Ge1 S1 Sr3 in Pm-3m, cubic by DFT-PBEsol -> longitudinal wave velocity of the polycrystalline aggregate 4.215 km/s, polycrystalline transverse sound velocity 2.494 km/s, Debye temperature ΘD from the average sound velocity 254.0 K
Zr3Ni in Pm-3n by EAM (force field) -> longitudinal wave velocity of the polycrystalline aggregate 4.478 km/s, polycrystalline transverse sound velocity 1.957 km/s, Debye temperature ΘD from the average sound velocity 243.2 K
Co4 Ni3 Ru1 in Pmm2, orthorhombic by DFT-PBEsol -> longitudinal wave velocity of the polycrystalline aggregate 6.480 km/s, polycrystalline transverse sound velocity 3.598 km/s, Debye temperature ΘD from the average sound velocity 540.6 K
Ba1 Fe1 P2 Pd1 in F222, orthorhombic by DFT (r2SCAN) -> longitudinal wave velocity of the polycrystalline aggregate 4.531 km/s, polycrystalline transverse sound velocity 2.517 km/s, Debye temperature ΘD from the average sound velocity 306.2 K
Cl6 Fr2 In1 K1 in Fm-3m, cubic by PET-MAD-S 1.6 (machine-learned potential) -> longitudinal wave velocity of the polycrystalline aggregate 2.895 km/s, polycrystalline transverse sound velocity 1.527 km/s, Debye temperature ΘD from the average sound velocity 158.7 K
BaSrScRuO6 in F-43m by SevenNet-0 (machine-learned potential) (remark: not the ground state) -> longitudinal wave velocity of the polycrystalline aggregate 6.394 km/s, polycrystalline transverse sound velocity 3.455 km/s, Debye temperature ΘD from the average sound velocity 481.5 K
Fe3PtNi4 in C2/m by DFT-PBEsol -> longitudinal wave velocity of the polycrystalline aggregate 5.671 km/s, polycrystalline transverse sound velocity 2.991 km/s, Debye temperature ΘD from the average sound velocity 442.4 K
Hf2ZrCrN4 in Pmmm by DFT (r2SCAN) -> longitudinal wave velocity of the polycrystalline aggregate 6.790 km/s, polycrystalline transverse sound velocity 3.970 km/s, Debye temperature ΘD from the average sound velocity 585.8 K
MnFe4Pt3Pd4 in Pmmm by DFT (r2SCAN) (remark: not the ground state) -> longitudinal wave velocity of the polycrystalline aggregate 4.762 km/s, polycrystalline transverse sound velocity 2.371 km/s, Debye temperature ΘD from the average sound velocity 326.6 K
Ba1 Ca1 Mn1 O4 in I4mm, tetragonal by DFT-PBEsol -> longitudinal wave velocity of the polycrystalline aggregate 5.872 km/s, polycrystalline transverse sound velocity 3.345 km/s, Debye temperature ΘD from the average sound velocity 472.3 K
Hf6 Si1 W1 in Pm-3, cubic by SevenNet-0 (machine-learned potential) -> longitudinal wave velocity of the polycrystalline aggregate 3.524 km/s, polycrystalline transverse sound velocity 1.530 km/s, Debye temperature ΘD from the average sound velocity 191.1 K
Mn1 Pt1 Rh1 Ta1 in I-4m2, tetragonal by DFT-PBEsol -> longitudinal wave velocity of the polycrystalline aggregate 5.075 km/s, polycrystalline transverse sound velocity 2.797 km/s, Debye temperature ΘD from the average sound velocity 381.7 K
Cs2 F6 In1 Na1 in Fm-3m, cubic by MACE-MPA-0 (machine-learned potential) -> longitudinal wave velocity of the polycrystalline aggregate 3.454 km/s, polycrystalline transverse sound velocity 1.951 km/s, Debye temperature ΘD from the average sound velocity 243.9 K
Al1 Co3 Pt1 in Imm2, orthorhombic, cell parameters taken from PtCu3Al by DFT-PBEsol -> longitudinal wave velocity of the polycrystalline aggregate 4.956 km/s, polycrystalline transverse sound velocity 2.599 km/s, Debye temperature ΘD from the average sound velocity 371.8 K
ordered Ta0.25Nb0.75C in Pm-3m, cubic by PET-MAD-S 1.6 (machine-learned potential) -> longitudinal wave velocity of the polycrystalline aggregate 6.433 km/s, polycrystalline transverse sound velocity 3.640 km/s, Debye temperature ΘD from the average sound velocity 537.3 K
Co2 Fe2 Ga1 Ir2 Si1 in P-4m2, tetragonal by DFT (LDA) -> longitudinal wave velocity of the polycrystalline aggregate 5.284 km/s, polycrystalline transverse sound velocity 2.413 km/s, Debye temperature ΘD from the average sound velocity 355.5 K